Computed values

A neutral Al vacancy in Zn7Al (space group Fm-3m) (32-atom cell, Al-rich) was studied in PET-OMAD-S (machine-learned potential), where its defect formation enthalpy ΔH$_{f}$ equals 0.44 eV.